First-principles data

When a surface O atom (bonded to Si, and to Si of the adsorbate; level with the adsorbate-free surface's top heavy atom) beside the adsorbed product of the step O-SiH2(NEt2)* + O3 → O-SiH2(NEtCHMe-OOOH)* (earlier: SiH2(NEt2)2 binds at O-H and loses NEt2 as HNEt2) on SiO<sub>2</sub>(101) (α-cristobalite, single SiOH: 4.9 nm⁻²) (coverage = 0.61/nm2) is calculated with r2SCAN ΔSCF on r2SCAN+rVV10 geometries (remark: its lab check passed, but had no case like this; the product may have lower forms), the core-level O 1s binding energy (from the vacuum level of the adsorbate-free surface, calibrated to one measured line) is 537.70 eV, the core-level O 1s binding-energy shift (relative to the substrate's own line) is -0.27 eV, the initial-state part of the O 1s shift (relative to the substrate's own line) is -0.18 eV and the final-state (screening) part of the O 1s shift (relative to the substrate's own line) is -0.09 eV.
We ran PBEsol ΔSCF on r2SCAN+rVV10 geometries on an O atom (bonded to H and O, and to Hf of the surface) of intact adsorbed H2O2 on aminated monoclinic HfO2(001), with 3.8 bridging NH2 and 3.8 bridging OH per nm² (coverage 0.95 per nm²) (remark: its lab check passed, but had no case like this; the surface is metastable, as it has a lower form; less sure, as electrons probably drifted into a level that the hole pulls down) and found that its core-level O 1s binding energy (from the vacuum level of the adsorbate-free surface, calibrated to one measured line) is 538.69 eV and its core-level O 1s binding-energy shift (relative to the substrate's own line) is 3.88 eV.
When a surface O atom (bonded to H and 2 Al; donating an H bond to O; 0.2 Å below the adsorbate-free surface's top heavy atom) beside reacted EtOH (split into C2H5O (on Al) and H (on O)) on bare amorphous Al2O3 (coverage 0.90 per nm²) is calculated with r2SCAN ΔSCF on r2SCAN+rVV10 geometries (remark: one small patch, and a learned potential made the glass; other products may be lower), the core-level O 1s binding energy (from the vacuum level of the adsorbate-free surface, calibrated to one measured line) is 537.59 eV, the core-level O 1s binding-energy shift (relative to the substrate's own line) is 0.72 eV, the initial-state part of the O 1s shift (relative to the substrate's own line) is 0.20 eV and the final-state (screening) part of the O 1s shift (relative to the substrate's own line) is 0.52 eV.
We ran r2SCAN ΔSCF on r2SCAN+rVV10 geometries on an O atom (in C4H10AlO; bonded to C and Al, and to Ir of the surface) of the adsorbed product of the step AlMe2(OiPr) → AlMe(OiPr)* + Me* on adsorbate-free Ir(111) (coverage = 0.98/nm2) (remark: its lab check passed, but had no case like this; the product may have lower forms) and found that its core-level O 1s binding energy (from the Fermi level, calibrated to one measured line) is 530.94 eV.
When an O atom (in CHO2; bonded to C; accepting an H bond from O) of the adsorbed product of the step OH* + HCOOH → O2CH* + H2O on SnO<sub>2</sub>(110) (rutile), hydroxylated, with 4.7 terminal OH/nm² and 4.7 bridging OH/nm² (coverage = 0.78/nm2) is calculated with HSE06 ΔSCF on r2SCAN+rVV10 geometries (remark: its lab check passed, but had no case like this; the product may have lower forms), the core-level O 1s binding energy (from the vacuum level of the adsorbate-free surface, calibrated to one measured line) is 537.28 eV and the core-level O 1s binding-energy shift (relative to the substrate's own line) is 1.24 eV.
When a surface O atom (bonded to H and Si, and to Nb of the adsorbate; donating an H bond to O; 0.1 Å below the adsorbate-free surface's top heavy atom) beside intact adsorbed NbCl5 on Si(100)-(2×1) with every dimer capped by one OH and one H, the OH groups aligned on one side of the row (coverage = 0.85/nm2) is calculated with r2SCAN ΔSCF on r2SCAN+rVV10 geometries (remark: its lab check passed, but had no case like this; the surface is metastable, as it has a lower form), the core-level O 1s binding energy (from the vacuum level of the adsorbate-free surface, calibrated to one measured line) is 537.11 eV.
We ran r2SCAN ΔSCF on r2SCAN+rVV10 geometries on a surface O atom (bonded to H and 3 La; donating an H bond to O; 0.8 Å below the adsorbate-free surface's top heavy atom) beside reacted HCOOH (split into CHO2 (on La) and H (on O)) on hydroxylated (0001) slab of hexagonal La<sub>2</sub>O<sub>3</sub> (OH coverage: 10.0 nm⁻²) (coverage = 0.83/nm2) (remark: its lab check passed, but had no case like this; one of several forms of this termination; the surface is metastable, as it has a lower form; other products may be lower; a little less sure, as it converged slowly) and found that its core-level O 1s binding energy (from the vacuum level of the adsorbate-free surface, calibrated to one measured line) is 533.83 eV.
We ran r2SCAN ΔSCF on r2SCAN+rVV10 geometries on an O atom (bonded to H and C, and to Si of the surface) of intact adsorbed tBuOH on clean CoSi<sub>2</sub>(111) with the surface stacking sequence Si/Co/Si (coverage = 0.91/nm2) (remark: its lab check passed, but had no case like this) and found that its core-level O 1s binding energy (from the Fermi level, calibrated to one measured line) is 533.44 eV.
We ran r2SCAN ΔSCF on r2SCAN+rVV10 geometries on an O atom (bonded to C and Al; accepting an H bond from N) of intact adsorbed AlMe2(OiPr) on TiN(111) slab capped by a complete layer of NH in place of the next N plane (coverage = 1.08/nm2) (remark: its lab check passed, but had no case like this; an idealized termination; the hole is probably overscreened in this small cell) and found that its core-level O 1s binding energy (from the Fermi level, calibrated to one measured line) is 531.32 eV.
We ran HSE06 ΔSCF on r2SCAN+rVV10 geometries on a surface O atom (bonded to H and Ga, and to In of the adsorbate; donating an H bond to O; 1.5 Å below the adsorbate-free surface's top heavy atom) beside intact adsorbed In(NMe2)3 on amorphous InGaZnO<sub>4</sub> with 6.9 OH groups/nm² (coverage = 0.86/nm2) (remark: its lab check passed, but had no case like this; one small patch, and a learned potential made the glass; the surface is metastable, as it has a lower form) and found that its core-level O 1s binding energy (from the vacuum level of the adsorbate-free surface, calibrated to one measured line) is 536.15 eV and its core-level O 1s binding-energy shift (relative to the substrate's own line) is 1.61 eV.
When an O atom (bonded to 3 Hf at 2.01 to 2.12 Å; 2.9 Å from the defect's centre; 3.4 Å into the monoclinic HfO2(001) from the electrode's outer plane) at N on O's site (1.7 Å into the monoclinic HfO2(001) from the electrode's outer plane) in a stack of monoclinic HfO2(001) between Ti3AlC(001) electrodes is calculated with r2SCAN ΔSCF (remark: atoms' shifts narrowly missed their lab check; one small model of the interface; atoms move off their sites; the stack's own moments are left out; the oxide's binding energies are probably too high), the core-level O 1s binding energy (from the Fermi level, calibrated to one measured line) is 531.16 eV.
We ran RPBE ΔSCF on r2SCAN+rVV10 geometries on an O atom (bonded to H and C, and to 2 Cu of the surface) of intact adsorbed iPrOH on adsorbate-free Cu(100) (coverage = 0.99/nm2) and found that its core-level O 1s binding energy (from the Fermi level, calibrated to one measured line) is 533.33 eV.
When an O atom (in Cl3MoO; bonded to Mo) of the adsorbed product of the step MoOCl4 → MoOCl3* + Cl* on bare Pt(111) (coverage 0.94 per nm²) is calculated with RPBE ΔSCF on r2SCAN+rVV10 geometries (remark: its lab check passed, but had no case like this; the program warned about the relaxation's electronic state; the product may have lower forms), the core-level O 1s binding energy (from the Fermi level, calibrated to one measured line) is 530.18 eV.
When an O atom (in ClMoO2; bonded to Mo; one of 2 alike) of the adsorbed product of the step C-H* + MoO2Cl2 → C-MoO2Cl* + HCl on diamond(111), with one H on each top C atom (coverage 1.14 per nm²) is calculated with PBEsol ΔSCF on r2SCAN+rVV10 geometries (remark: its lab check passed, but had no case like this; the product may have lower forms; less sure, as electrons probably drifted into a level that the hole pulls down), the core-level O 1s binding energy (from the vacuum level of the adsorbate-free surface, calibrated to one measured line) is 535.19 eV.
When an O atom (in C6H14O3V; bonded to V) of the adsorbed product of the step N-H* + VO(OiPr)3 → N-VO(OiPr)2* + iPrOH on β-Si<sub>3</sub>N<sub>4</sub>(0001) slab terminated by 6.0 NH<sub>2</sub> and 6.0 NH per square nanometer of surface (coverage = 0.67/nm2) is calculated with HSE06 ΔSCF on r2SCAN+rVV10 geometries (remark: its lab check passed, but had no case like this; the product may have lower forms; less sure, as electrons probably drifted into a level that the hole pulls down), the core-level O 1s binding energy (from the vacuum level of the adsorbate-free surface, calibrated to one measured line) is 534.95 eV.
When an O atom (in CO; bonded to C; accepting an H bond from N) of reacted CO (turned into CH2NO (with NH2 from the slab, on Si)) on amorphous Si2N2O with 1.7 NH2, 3.4 OH and 3.4 NH per nm² (coverage 0.85 per nm²) is calculated with HSE06 ΔSCF on r2SCAN+rVV10 geometries (remark: its lab check passed, but had no case like this; one small patch, and a learned potential made the glass; the surface is metastable, as it has a lower form; other products may be lower), the core-level O 1s binding energy (from the vacuum level of the adsorbate-free surface, calibrated to one measured line) is 536.19 eV and the core-level O 1s binding-energy shift (relative to the substrate's own line) is -0.13 eV.
We ran PBEsol ΔSCF on r2SCAN+rVV10 geometries on an O atom (in OH; bonded to H, and to In of the surface) of the adsorbed product of the step H2O → OH* + H* (H2O dissociates at a bond to H) on clean InAs(110) surface (coverage = 0.64/nm2) (remark: its lab check passed, but had no case like this; the product may have lower forms) and found that its core-level O 1s binding energy (from the vacuum level of the adsorbate-free surface, calibrated to one measured line) is 534.54 eV.
When a surface O atom (bonded to 3 Zr, and to Hf of the adsorbate; 0.8 Å below the adsorbate-free surface's top heavy atom) beside the adsorbed product of the step Hf(NMe2)3* → Hf(NMe2)2* + NMe2* (earlier: Hf(NMe2)4 dissociates at its bond to NMe2) on bare, unpassivated (-111) surface of the monoclinic polymorph of ZrO<sub>2</sub> (coverage = 0.75/nm2) is calculated with PBEsol ΔSCF on r2SCAN+rVV10 geometries (remark: its lab check passed, but had no case like this; the product may have lower forms), the core-level O 1s binding energy (from the vacuum level of the adsorbate-free surface, calibrated to one measured line) is 535.71 eV and the core-level O 1s binding-energy shift (relative to the substrate's own line) is 0.37 eV.
We ran r2SCAN ΔSCF on r2SCAN+rVV10 geometries on an O atom (bonded to C, and to Si of the surface) of intact adsorbed HCOOH on buckled-dimer Si<sub>0.5</sub>Ge<sub>0.5</sub>(100)p(2×2) surface without adsorbates (coverage = 0.82/nm2) (remark: one random arrangement of the alloy; less sure, as electrons probably drifted into a level that the hole pulls down) and found that its core-level O 1s binding energy (from the vacuum level of the adsorbate-free surface, calibrated to one measured line) is 538.72 eV.
We ran PBEsol ΔSCF on r2SCAN+rVV10 geometries on an O atom (bonded to S) of intact adsorbed SO2 on Ru(0001) with 1 ML of H in fcc sites (coverage = 0.99/nm2) (remark: a bond of the surface opens) and found that its core-level O 1s binding energy (from the Fermi level, calibrated to one measured line) is 530.21 eV.
When an O atom (bonded to P and In of the surface) of reacted RuO4 (split into O3Ru (on In and P) and O (on In and P)) on clean InP(110) surface (coverage = 0.68/nm2) is calculated with HSE06 ΔSCF on r2SCAN+rVV10 geometries (remark: its lab check passed, but had no case like this; other products may be lower), the core-level O 1s binding energy (from the vacuum level of the adsorbate-free surface, calibrated to one measured line) is 536.12 eV.
We ran r2SCAN ΔSCF on r2SCAN+rVV10 geometries on a surface O atom (bonded to H and Zn, and to In of the adsorbate; accepting an H bond from O; 0.1 Å above the adsorbate-free surface's top heavy atom) beside the adsorbed product of the step O-H* + InMe3 → O-InMe2* + CH4 on hydroxylated wurtzite ZnO(10-10) bearing terminal OH, bridging OH and H<sub>2</sub>O at 3.0, 3.0 and 3.0 per nm² respectively (coverage = 0.75/nm2) (remark: its lab check passed, but had no case like this; the product may have lower forms) and found that its core-level O 1s binding energy (from the vacuum level of the adsorbate-free surface, calibrated to one measured line) is 536.58 eV, its core-level O 1s binding-energy shift (relative to the substrate's own line) is 1.62 eV, its initial-state part of the O 1s shift (relative to the substrate's own line) is 0.44 eV and its final-state (screening) part of the O 1s shift (relative to the substrate's own line) is 1.18 eV.
When a surface O atom (bonded to Ge, and to Ti of the adsorbate; 0.1 Å above the adsorbate-free surface's top heavy atom) beside the adsorbed product of the step O-H* + Ti(OiPr)4 → O-Ti(OiPr)3* + iPrOH on Ge(100)-(2×1) with every dimer capped by one OH and one H, the OH groups aligned on one side of the row (coverage = 0.78/nm2) is calculated with HSE06 ΔSCF on r2SCAN+rVV10 geometries (remark: its lab check passed, but had no case like this; the product may have lower forms), the core-level O 1s binding energy (from the vacuum level of the adsorbate-free surface, calibrated to one measured line) is 534.99 eV.
When an O atom (bonded to 1 H at 0.99 Å, 1 Ti at 2.04 Å and 2 Hf at 2.25 to 2.51 Å; bonded to the added H; 2.2 Å into the monoclinic HfO2(010) from the electrode's outer plane) at interstitial H (2.1 Å into the monoclinic HfO2(010) from the electrode's outer plane) in a stack of TiN(001)/monoclinic HfO<sub>2</sub>(010)/TiN(001) capacitor with excess oxygen (7.5 atoms/nm²) is calculated with r2SCAN ΔSCF (remark: atoms' shifts narrowly missed their lab check; one small model of the interface; the oxide's binding energies are probably too high), the core-level O 1s binding energy (from the Fermi level, calibrated to one measured line) is 531.18 eV.